Within PBEsol, TaNb2As (space group I-4) is found to have an incompressibility of 206 GPa.
Within HSE06, a neutral Y vacancy (18-fold site) in Y3Cu9Al2 (space group C2/m) (28-atom simulation cell, with respect to the elemental phases) (remark: doubtful: it includes the strain energy of another functional's geometry) is found to have a formation enthalpy of 3.30 eV.
Within r2SCAN, a (100)-oriented surface of LiCaAs (space group P4/nmm) (film 10.5 angstroms in thickness) is found to have an electron affinity of 1.80 eV.
Within r2SCAN+D3(BJ), In replacing Zn in Ti2PdZn (space group F-43m) (substituted fraction x = 1/8) is found to have a substitution energy E_sub of -0.26 eV.
Ca replacing Sr (site 1 of 2) in Sr3Zr2RuO9 (space group P4/mmm) (substituted fraction x = 1/6) was studied in PBEsol, where its substitution energy E_sub equals 0.63 eV.
Ta2CN (space group P-6m2) was studied in PBEsol, where its formation energy per atom equals -0.82 eV atom⁻¹.
A neutral Al vacancy (18-fold site) in ZrCrAlC (space group P-6m2) (32-atom cell, from the pure elements) was studied in SevenNet-0 (machine-learned potential), where its formation enthalpy equals 2.74 eV.
Within r2SCAN, a neutral Ni vacancy (next to 4 Co and 8 Ni) in Co3Pd2Ni5 (space group Cm) (30-atom host supercell) is found to have an average DOS within approximately ±0.4 eV of the Fermi level of 1.015 states/eV per atom, a spin polarization around the Fermi energy of -72.33 %, a net μ_spin per cell of 29.68 Bohr magnetons and a maximum local spin moment of 2.141 Bohr magnetons.
Co4Cu (space group R-3m) was studied in PBEsol, where its lowest ω_opt(Γ) (< 0 if imaginary) equals 86.29 1/cm.
Within HSE06, S replacing Cl in BaO6Cl2 (space group Fdd2) (substituted fraction x = 1/8) is found to have a calculated maximum bandgap in the neighbourhood of the Fermi energy of 3.382 eV, a calculated energy gap between occupied and unoccupied states of 3.096 eV, a net μ_spin per cell of 1 Bohr magnetons and a maximum local spin moment of 0.145 Bohr magnetons.
The neutral H interstitial in Al5AsSb4 (space group I-4) (40-atom simulation cell, with respect to the elemental phases) was studied in PBEsol, where its formation enthalpy equals 1.59 eV.
Within HSE12, the (101) surface of Nb4ZnSi (space group P4/mcc) (5.9 Å film) is found to have an average DOS within approximately ±0.2 eV of the Fermi level of 0.450 states/eV per atom.